First-principles data

When MoRu2Co in Cmcm is calculated with r2SCAN (remark: doubtful: it includes the strain energy of another functional's geometry), the ΔH_f is 0.00 eV atom⁻¹. When hexagonal HfNi₆Ge₆ in P6/mmm ((0001) plane strained biaxially by +1.5%) is calculated with GAM, the average volume per atom is 13.5 A^3/atom.